{"compound": "hexagonal lanthanum(III) oxide", "space_group": "P-3m1", "system": "fluorine–nitrogen defect pair (F_{O}–N_{O}), charge -2, at a 6-fold site of O and a 4-fold site of O, C1 symmetry, local vibrational mode: the only one", "method": "DFT-r2SCAN", "remark": "may lie within the host's longitudinal optical band", "fractional contribution of the defect's nitrogen atom to the kinetic energy of the mode": 0.69, "kinetic energy fraction of the mode localized on an O atom near the defect": 0.07, "modal KE fraction (O neighbour, 3.08 Å from defect F)": 0.06, "tilt of the defect N atom's oscillation direction away from the c-axis [degrees]": 85}
{"compound": "bare Au(111)", "system": "band of the antisymmetric N-C stretch of CH3 bonded to N (mixed with the rock of CH3 bonded to N; one mode per cell) at the reacting site after the step SiMe3(NMe2) → SiMe3* + NMe2*, 1.2 nm² cell", "method": "rev-vdW-DF2", "remark": "such values missed their lab check in r2SCAN+rVV10; the real surface's full reconstruction is left out; the product may have lower forms", "harm. freq. [cm^-1]": 1123}